Calculated properties

one In atom on a free-standing trigonal-prismatic (1H) WSe2 monolayer lacking one Se atom in the upper face and the Se atom directly beneath it by r2SCAN+rVV10 (remark: this method missed its lab check; the saddle is unconfirmed) -> energy relative to the free atom (at the transition state for passing through) 0.97 eV, energy relative to bulk In (at the transition state for passing through) 3.61 eV, energy relative to an adatom on the pristine sheet (at the transition state for passing through) 1.79 eV
one V atom on free-standing pristine monolayer GaSe by HSE06+rVV10 on r2SCAN+rVV10 geometries (remark: the same calculation in r2SCAN+rVV10 missed its lab check; the highest hop lies on one face, not in the crossing) -> energy relative to the free atom (at the transition state for passing through) -0.89 eV
Nb on free-standing graphene with an O_4 divacancy (O substituting rim carbons) by r2SCAN+rVV10 (remark: this method missed its lab check) -> energy relative to the free atom (at the transition state for passing through) -3.02 eV, energy relative to bulk Nb (at the transition state for passing through) 3.74 eV, energy relative to an adatom on the pristine sheet (at the transition state for passing through) -1.78 eV
single Hf atom on Se-deficient freestanding monolayer InSe, one Se atom removed from the top surface by r2SCAN+rVV10 (remark: this method missed its lab check; may not be converged; the atom pulls one of the sheet's from its place; the highest hop lies on one face, not in the crossing) -> energy relative to the free atom (at the transition state for passing through) -4.03 eV, energy relative to bulk Hf (at the transition state for passing through) 2.66 eV, energy relative to an adatom on the pristine sheet (at the transition state for passing through) 0.62 eV
one Mo atom on free-standing pristine monolayer 1H-MoS2, at 4% biaxial tension by r2SCAN+rVV10 (remark: this method missed its lab check; may not be converged) -> energy relative to the free atom (at the transition state for passing through) -1.43 eV, energy relative to bulk Mo (at the transition state for passing through) 4.56 eV
one V atom on free-standing pristine monolayer InSe by HSE06+rVV10 on r2SCAN+rVV10 geometries (remark: the same calculation in r2SCAN+rVV10 missed its lab check; the highest hop lies on one face, not in the crossing) -> energy relative to the free atom (at the transition state for passing through) -1.24 eV
single Y atom on freestanding 1H-WS2 monolayer with two adjacent S column vacancies (four S atoms missing) by RPBE on r2SCAN+rVV10 geometries (remark: the same calculation in r2SCAN+rVV10 missed its lab check) -> energy relative to the free atom (at the transition state for passing through) -0.44 eV, energy relative to an adatom on the pristine sheet (at the transition state for passing through) 0.79 eV
Ti adatom on free-standing 1H-WSe2 monolayer with a WSe_6 vacancy, one W removed with all six nearest Se by rev-vdW-DF2 on r2SCAN+rVV10 geometries (remark: the same calculation in r2SCAN+rVV10 missed its lab check; may not be converged; includes a lasting relaxation of the sheet; the empty opening is metastable) -> energy relative to the free atom (at the transition state for passing through) -7.05 eV, energy relative to an adatom on the pristine sheet (at the transition state for passing through) -5.30 eV
one Ir atom on free-standing pristine monolayer 1T-PtSe2 by rev-vdW-DF2 on r2SCAN+rVV10 geometries (remark: the same calculation in r2SCAN+rVV10 missed its lab check; may not be converged) -> energy relative to the free atom (at the transition state for passing through) -3.34 eV
one Au atom on a free-standing 1H-MoTe2 sheet with an O impurity on one Te site of the upper surface by HSE06+rVV10 on r2SCAN+rVV10 geometries (remark: the same calculation in r2SCAN+rVV10 missed its lab check) -> energy relative to the free atom (at the transition state for passing through) 0.13 eV, energy relative to an adatom on the pristine sheet (at the transition state for passing through) 1.38 eV
one W atom on free-standing pristine monolayer 1H-WSe2, at 4% biaxial tension by rev-vdW-DF2 on r2SCAN+rVV10 geometries (remark: the same calculation in r2SCAN+rVV10 missed its lab check; the top is a crossing of two electronic states) -> energy relative to the free atom (at the transition state for passing through) -1.50 eV
one K atom on free-standing monolayer 1H-TaS2 with one S vacancy in the upper face by r2SCAN+rVV10 on rev-vdW-DF2 geometries (remark: this method missed its lab check; noisy, as this method makes the sheet falsely magnetic) -> energy relative to the free atom (at the transition state for passing through) 3.58 eV, energy relative to an adatom on the pristine sheet (at the transition state for passing through) 7.09 eV
one Sr atom on free-standing monolayer 1H-TaS2 with two S vacancies, one in each face and as close as they can be by r2SCAN+rVV10 on rev-vdW-DF2 geometries (remark: this method missed its lab check; noisy, as this method makes the sheet falsely magnetic) -> energy relative to the free atom (at the transition state for passing through) -1.04 eV, energy relative to an adatom on the pristine sheet (at the transition state for passing through) 3.96 eV
one Re atom on a free-standing trigonal-prismatic (1H) MoS2 monolayer missing two adjacent S atoms from its upper face by rev-vdW-DF2 on r2SCAN+rVV10 geometries (remark: the same calculation in r2SCAN+rVV10 missed its lab check; a second code binds it more weakly) -> energy relative to the free atom (at the transition state for passing through) -1.94 eV
one Fe atom on free-standing nanoporous graphene with a H-terminated one-ring pore (6 C atoms removed, 6 rim atoms each bonded to one H) by HSE06+rVV10 on r2SCAN+rVV10 geometries (remark: the same calculation in r2SCAN+rVV10 missed its lab check; a lower path may be missing) -> energy relative to the free atom (at the transition state for passing through) 0.86 eV, energy relative to an adatom on the pristine sheet (at the transition state for passing through) 1.00 eV
single Sn atom on freestanding 1H-WS2 monolayer with two adjacent S column vacancies (four S atoms missing) by HSE06+rVV10 on r2SCAN+rVV10 geometries (remark: the same calculation in r2SCAN+rVV10 missed its lab check) -> energy relative to the free atom (at the transition state for passing through) -0.78 eV, energy relative to an adatom on the pristine sheet (at the transition state for passing through) 0.21 eV
single K atom on free-standing ML 1T-TiS2 with a top-bottom S vacancy pair at the shortest possible separation by r2SCAN+rVV10 (remark: this method missed its lab check; the empty opening is metastable) -> energy relative to the free atom (at the transition state for passing through) -0.69 eV, energy relative to bulk K (at the transition state for passing through) 0.23 eV, energy relative to an adatom on the pristine sheet (at the transition state for passing through) 2.76 eV
single Ta atom on free-standing ML 1T-TiS2 with a top-bottom S vacancy pair at the shortest possible separation by RPBE on r2SCAN+rVV10 geometries (remark: the same calculation in r2SCAN+rVV10 missed its lab check; includes a lasting relaxation of the sheet; the empty opening is metastable) -> energy relative to the free atom (at the transition state for passing through) -4.39 eV, energy relative to an adatom on the pristine sheet (at the transition state for passing through) 1.55 eV
Pd adatom on free-standing h-BN monolayer containing a four-atom nanopore (one N and its three nearest neighbours) with O in place of its 6 rim atoms by r2SCAN+rVV10 (remark: this method missed its lab check) -> energy relative to the free atom (at the transition state for passing through) -0.76 eV, energy relative to bulk Pd (at the transition state for passing through) 3.68 eV, energy relative to an adatom on the pristine sheet (at the transition state for passing through) 0.53 eV
O-graphene system (single atom, defect-free sheet, no substrate) by RPBE-D3(0) on r2SCAN+rVV10 geometries (remark: r2SCAN+rVV10 missed the one such barrier measured; bonds of the sheet break open; partly strain, at r2SCAN+rVV10's lattice constant) -> energy relative to the free atom (at the transition state for passing through) 3.41 eV, energy relative to ½ O2 (at the transition state for passing through) 6.30 eV
one Ir atom on a free-standing 1H-MoS2 sheet with an O impurity on one S site of the upper surface by rev-vdW-DF2 on r2SCAN+rVV10 geometries (remark: the same calculation in r2SCAN+rVV10 missed its lab check) -> energy relative to the free atom (at the transition state for passing through) -0.62 eV, energy relative to an adatom on the pristine sheet (at the transition state for passing through) 2.83 eV
one zirconium atom on an unsupported, defect-free monolayer of 1H-MoSe2 by HSE06+rVV10 on r2SCAN+rVV10 geometries (remark: the same calculation in r2SCAN+rVV10 missed its lab check) -> energy relative to the free atom (at the transition state for passing through) -2.59 eV
one Ti atom on free-standing graphene with a single C vacancy, at 4% biaxial tension by rev-vdW-DF2 on r2SCAN+rVV10 geometries (remark: the same calculation in r2SCAN+rVV10 missed its lab check; the saddle is unconfirmed) -> energy relative to the free atom (at the transition state for passing through) -6.31 eV, energy relative to an adatom on the pristine sheet (at the transition state for passing through) -4.13 eV
lone sodium atom on a free-standing one-layer 1T-ZrS2 membrane with one missing S atom in the top face by HSE06+rVV10 on r2SCAN+rVV10 geometries (remark: the same calculation in r2SCAN+rVV10 missed its lab check) -> energy relative to the free atom (at the transition state for passing through) 0.74 eV, energy relative to an adatom on the pristine sheet (at the transition state for passing through) 3.18 eV
single V atom on free-standing ML 1T-SnS2 with a top-bottom S vacancy pair at the shortest possible separation by rev-vdW-DF2 on r2SCAN+rVV10 geometries (remark: the same calculation in r2SCAN+rVV10 missed its lab check; may not be converged) -> energy relative to the free atom (at the transition state for passing through) -4.08 eV, energy relative to an adatom on the pristine sheet (at the transition state for passing through) 0.97 eV
one F atom on unsupported pristine monolayer WS2 in the 1H phase by rev-vdW-DF2 on r2SCAN+rVV10 geometries (remark: r2SCAN+rVV10 missed the one such barrier measured; partly strain, at r2SCAN+rVV10's lattice constant) -> energy relative to the free atom (at the transition state for passing through) 1.75 eV, energy relative to ½ F2 (at the transition state for passing through) 2.93 eV
one Re atom on free-standing monolayer h-BN with a single B vacancy whose 3 rim atoms are replaced by O by r2SCAN+rVV10 (remark: this method missed its lab check; the top is a crossing of two electronic states; a second code binds it more weakly) -> energy relative to the free atom (at the transition state for passing through) 1.47 eV
one iron atom on an unsupported, defect-free monolayer of 1H-WSe2 by r2SCAN+rVV10 (remark: this method missed its lab check; the saddle is unconfirmed) -> energy relative to the free atom (at the transition state for passing through) -0.48 eV, energy relative to bulk Fe (at the transition state for passing through) 4.40 eV
one Cu atom on free-standing monolayer 1H-MoS2 with one Mo vacancy by r2SCAN+rVV10 (remark: this method missed its lab check; the saddle is unconfirmed) -> energy relative to the free atom (at the transition state for passing through) -5.48 eV, energy relative to bulk Cu (at the transition state for passing through) -1.34 eV, energy relative to an adatom on the pristine sheet (at the transition state for passing through) -3.70 eV
one Ca atom on free-standing monolayer GaSe with one Se vacancy in the upper face by RPBE on r2SCAN+rVV10 geometries (remark: the same calculation in r2SCAN+rVV10 missed its lab check) -> energy relative to the free atom (at the transition state for passing through) -1.04 eV, energy relative to an adatom on the pristine sheet (at the transition state for passing through) 0.00 eV
single Li atom on free-standing ML 1T-PtSe2 with a top-bottom Se vacancy pair at the shortest possible separation by rev-vdW-DF2 on r2SCAN+rVV10 geometries (remark: the same calculation in r2SCAN+rVV10 missed its lab check; may not be converged) -> energy relative to the free atom (at the transition state for passing through) -1.92 eV, energy relative to an adatom on the pristine sheet (at the transition state for passing through) 0.09 eV
single S atom on freestanding pristine 1L h-BN by r2SCAN+rVV10 (remark: r2SCAN+rVV10 missed the one such barrier measured; bonds of the sheet break open) -> energy relative to the free atom (at the transition state for passing through) 5.86 eV